Formula	Space group	System	Method	Remark	Result
C2H8N4O3	P21/c	-	rVV10	doubtful	hole mass (harmonic mean over directions) 4.751 m_e
C8H6S2	P21/c, #14	-	HLE17	-	hole mass (harmonic mean over directions) 7.196 m_e
alpha-UCdO4	-	-	r2SCAN meta-GGA	-	hole mass (harmonic mean over directions) 1.462 m_e
C6F4Br2	P21/c, #14	on the lattice of C6F4I2	r2SCAN+D3(BJ)	-	hole mass (harmonic mean over directions) 2.905 m_e
CaBr2	R-3m	on the lattice of SrBr2	DFT-LDA	-	hole mass (harmonic mean over directions) 1.099 m_e
CaCu2Se2	P-3m1, #164	on the lattice of CaCu2S2	DFT (PBEsol)	-	hole mass (harmonic mean over directions) 0.267 m_e
SrO	P63/mmc, #194	-1% biaxial strain in the (11-20) plane	DFT-LDA	-	hole mass (harmonic mean over directions) 0.754 m_e; energy relative to the unstrained cell 2.199 meV/atom; mean in-plane stress, positive in tension -2.093 GPa
C7H3ClN2O2	P-1, #2	-	DFT-LDA	doubtful	hole mass (harmonic mean over directions) 3.655 m_e
Zn3Se2Te	I-4m2	-	r2SCAN meta-GGA	-	hole mass (harmonic mean over directions) 0.263 m_e; median energy of the optical transitions 5.478 eV
Sr2CaB2Se6	C2/m	-	GLLB-SC	-	hole mass (harmonic mean over directions) 0.685 m_e
AgCd2GaS4	I-42m, #121	-	DFT (PBEsol)	-	hole mass (harmonic mean over directions) 0.353 m_e
ZnSnO3	Amm2, #38	-	r2SCAN meta-GGA	doubtful	hole mass (harmonic mean over directions) 1.490 m_e
α-quartz GeO2	-	-2% uniaxial strain along [0001]	DFT (PBEsol)	doubtful	hole mass (harmonic mean over directions) 4.228 m_e
R-Nb2O5	C2/m, #12	+2.4% uniaxial strain along [001]	HSE06 hybrid DFT	doubtful	hole mass (harmonic mean over directions) 1.913 m_e
PbSrPBr	R3m	+1.5% uniaxial strain along [1-100], other dimensions held	mBEEF	-	hole mass (harmonic mean over directions) 0.979 m_e
LiLuS2	R-3m, #166	-4.5% biaxial strain in the (0001) plane, other dimensions held	SCAN	-	hole mass (harmonic mean over directions) 0.523 m_e